Simulation summary

Within harmonic transition-state theory on rev-vdW-DF2, the reaction CH3NH2* → CH3* + NH2* on Ir(111) (remark: this method missed its lab check on barriers; a stray imaginary mode, so a lower structure may lie near) is found to have a log10 of the rate constant of the forward reaction in s⁻¹ at 200 °C of -12.1, a log10 of the rate constant of the forward reaction in s⁻¹ at 300 °C of -7.6, a log10 of the rate constant of the forward reaction in s⁻¹ at 400 °C of -4.4, a log10 of the reverse reaction rate per site in s⁻¹ at unit coverages and 300 °C of -6.9 and a log10 of the reaction probability per incident gas molecule at 300 °C of -11.9. conversion of the ring species cyclo[CCH2CH2CH(O)CHCH2CH2CH]* to cyclo[CCH(O)CH2CH2CCHCH2CH2]* with release of H* onto Rh(111) was studied in harmonic transition-state theory on r²SCAN+rVV10//rev-vdW-DF2 (remark: the same calculation in rev-vdW-DF2 missed its lab check on barriers; the slab's lower magnetic state isn't used), where its log10 of the rate constant of the forward reaction in s⁻¹ at 200 °C equals 12.2, its log10 of the rate constant of the forward reaction in s⁻¹ at 300 °C equals 12.3, its log10 of the rate constant of the forward reaction in s⁻¹ at 400 °C equals 12.5 and its log10 of the reverse reaction rate per site in s⁻¹ at unit coverages and 300 °C equals 7.5. Within harmonic transition-state theory on r²SCAN+rVV10//rev-vdW-DF2, the bond scission of adsorbed Ta(CH3O)2 that gives Ta(CH3O)* and CH3O* on the Si-terminated (10-12) surface of TaSi2 (remark: the same calculation in rev-vdW-DF2 missed its lab check on barriers) is found to have a log10 of the rate constant of the forward reaction in s⁻¹ at 200 °C of 11.3, a log10 of the rate constant of the forward reaction in s⁻¹ at 300 °C of 11.5, a log10 of the rate constant of the forward reaction in s⁻¹ at 400 °C of 11.7 and a log10 of the reverse reaction rate per site in s⁻¹ at unit coverages and 300 °C of 9.5. Within harmonic transition-state theory on RPBE//rev-vdW-DF2, the reaction Ru(Me-amd)2* + O* → Ru(CH3NC(CH3)NCH2)(Me-amd)* + OH* on Ru(10-11) (Me-amd: N,N'-dimethylacetamidinate) is found to have a log10 of the forward rate coefficient in s⁻¹ per surface site at 200 °C, for unit coverages of the reactants of -0.5, a log10 of the forward rate coefficient in s⁻¹ per surface site at 300 °C, for unit coverages of the reactants of 1.8, a log10 of the forward rate coefficient in s⁻¹ per surface site at 400 °C, for unit coverages of the reactants of 3.5 and a log10 of the reverse reaction rate per site in s⁻¹ at unit coverages and 300 °C of 4.7.